compound & system & method & remark & infrared intensity (per cell, summed over both in-plane directions) [km/mol] \\
\hline
amorphous SiO$_{2}$ surface with 4.1 OH groups per nm² & band of the torsion of OH bonded to Si (one mode per cell) at the reacting site after the step O-H* + SiH3(NiPr2) → O-SiH3* + HNiPr2, 1.5 nm² surface cell & DFT-PBEsol & not checked against measurements; one small patch, and a learned potential made the glass; the product may have lower forms; less sure, as it couples to atoms that were held; rough, from few k-points & 53 \\